When B6 Ba1(311) (Pm-3m) (3.8 Å thick layer) is calculated with GGA-PBEsol, the surface energy is 2.1 J/m2. When a neutral native nitrogen interstitial in C1 N1 Zr6 (P-31c) (32-atom supercell) is calculated with r2SCAN+SOC, the density of states within about 0.4 eV of the Fermi level is 0.800 states/eV per atom. We ran SCAN+rVV10 on AgAu2VSe4 (P-42m) and found that its mean electron mass is 1.53 m_e. When a neutral titanium-on-niobium antisite defect (site 2 of 3) in N6 Nb3 Ti1 Zr2 (P3m1) (48-atom supercell) is calculated with r²SCAN, the density of states within about 0.4 eV of the Fermi level is 0.364 states/eV per atom. We ran MS-B86bl on Fe1 Ga2 Ta6 (P-62m) and found that its energy of formation is -0.2 eV/atom. We ran PET-OMat-S (machine-learned potential) on germanium at the aluminum position in Ag1 Al1 Pd1 Pt1 (P4mm) (1/8 substitution) and found that its substitution energy is 1.5 eV. When Au1 Ca4 N2 Sn1(010) (Amm2) (3.5 Å thick layer) is calculated with r2SCAN+SOC (remark: doubtful: it includes the strain energy of another functional's geometry), the surface energy is 0.9 J/m2. When lead at the manganese position (site 2 of 2) in Cr1 Mn3 S6 (R-3) (1/9 substitution) is calculated with r2SCAN+rVV10 (remark: doubtful: it includes the strain energy of another functional's geometry), the substitution energy is 2.4 eV. When boron at the phosphorus position (9-fold site) in Mn3 P4 Ru3 Zn1 (P-6m2) (1/12 substitution) is calculated with HSE12s, the net spin moment of the cell is 36.95 μB and the largest spin moment on one atom is 4.019 μB. When silver at the gold position (site 2 of 2) in Au4 Ta1 (C2/m) (1/24 substitution) is calculated with r²SCAN, the lattice constant a is 9.031 Å, the lattice constant b is 4.226 Å, the lattice constant c is 6.380 Å, the mean distance from the doped site to its 12 nearest neighbours is 2.905 Å and the change in volume per atom is -0.049 %. When Ag1 Na1 S4 Sn1 Zn1 (I-4) is calculated with r2SCAN0, the calculated band gap is 3.0 eV. When the (100) surface of Sc2Au2Zn3 (C2/m) (4.4 Å film) is calculated with r²SCAN, the surface energy is 1.4 J/m2. When the (110) surface of Mn2Fe3Pt2Ni3 (P4mm) (7.3 Å film) is calculated with HSE (remark: not the ground state), the work function is 4.4 eV. When Nb5Pd2 (I4/mmm) is calculated with HSEsol, the density of states within about 0.4 eV of the Fermi level is 0.705 states/eV per atom. When the (101) surface of MgLa2Cu2 (P4/mbm) (5.2 Å film) is calculated with HSE (remark: doubtful: it includes the strain energy of another functional's geometry), the surface energy is 1.0 J/m2. We ran HSE on a (110) surface slab of Ag3 Al7 (approximately 12 Å thick, {551} in cubic notation, with indium replacing the outermost aluminum) and found that its calculated band gap is 0.0 eV.